Task: estimate the r2SCAN+rVV10 result for Ta₃SrBa₃NaO₁₂ (space group R3̄m, rhombohedral).
Answer: formation energy -3.23 eV per atom

Task: estimate the PBEsol result for AuCu₃ScCa₃ (space group I4/mmm, tetragonal).
Answer: formation energy -0.23 eV per atom

Q: What does BEEF-vdW give for Pt₆Ge₃Si (space group Amm2, orthorhombic) (remark: doubtful: it includes the strain energy of another functional's geometry)?
A: The formation energy is -0.42 eV per atom.

Task: estimate the PBEsol result for CuPtFe (space group Imm2, orthorhombic).
Answer: formation energy -0.12 eV per atom